MgMo₃N₆V (0001) in P6̄c2 was studied in r²SCAN, where its surface energy equals 2.18 J/m2.

Within r²SCAN, Ag₂BeO₄Si (101) in I4̄ (remark: may be polar) is found to have a surface energy of 0.87 J/m2.

The (111) surface of MnFe3N4 in I-42m was studied in r²SCAN, where its surface energy equals 1.47 J/m2.

Within r²SCAN, Ga₅Ge₇H₄₁K₁₂ (103) in Pm is found to have a surface energy of 0.18 J/m2.